First-principles data

crystal  space group  theory  average volume per atom [Å³ per atom]
GaHg$_{2}$Pb$_{2}$Pt  R$\bar{3}$m, rhombohedral  PBE  26.4
Al$_{6}$NbNi$_{2}$Ti$_{3}$  P2/m, monoclinic  PBE  15.0